Simulation summary

At the AMSET without the carriers' screening of phonons (r2SCAN's bands fitted to HSE06's, with spin-orbit coupling) level, ordered GeTe₀.₅Se₀.₅ (R3m) (temperature: 600, bands: hse06, carriers: holes, doping: 19) shows a mobility of holes at 600 K by AMSET along the second-best axis of 69 cm²/(V s), a share of polar phonons in the pure crystal's scattering of holes at 600 K of 79 %, a rate at which polar phonons scatter holes in the pure crystal at 600 K of 49.1 per ps, a conductivity with 10¹⁹ holes per cm³ at 600 K by AMSET of 93 S/cm and a Seebeck coefficient with 10¹⁹ holes per cm³ at 600 K by AMSET of 320 μV/K.